1. Si-for-W substitution at the (103)[010] symmetric tilt grain boundary in WSi2 with the C11b structure, substituting for W on the boundary plane, one antisite atom per 1.00 nm²: r2SCAN (remark: not checked against measurements) energy of the segregated solute minus that of the solute on a substitutional site in bulk WSi2 -0.63 eV